Ti2NiAl in No. 139 by r²SCAN → net moment 0.00 μB/atom
Ti2GeN in P63/mmc by GGA-PBEsol → energy of formation -1.35 eV/atom
alpha-PbO2 in Pbcn, interstitial Se by r²SCAN (remark: with the framework broken) → binding energy of one added Se atom -0.06 eV
AgAsO3 in No. 148 by r²SCAN → electronic permittivity by r2SCAN 4.42